Q³ α-cristobalite SiO2(101) surface (4.9 SiOH nm⁻²), band of the bend of OH bonded to Si (mixed with the Si-O stretch of O bonded to Hf and Si; one mode per cell) at the reacting site after the step O-Hf(OMe)3* → O-HfH(OMe)2* + H2C=O (earlier: Hf(OMe)4 monomer binds at O-H and loses OMe as MeOH), 1.6 nm² cell
functional: PBEsol
remark: not checked against measurements; another conformer than in r2SCAN+rVV10; the product may have lower forms
infrared band strength per cell for out-of-plane polarisation: 120 km/mol

monoclinic HfO2 (P21/c), Ir on Hf's site, charge -2, spin 1/2, about C1 symmetry, nucleus: O with 1 Ir at 1.93 Å and 2 Hf at 2.01 to 2.12 Å, 1.93 Å from the atom with the most spin
functional: HSE06
remark: this charge is never the stable one
integrated p spin density inside the atomic PAW sphere: 0.061 electrons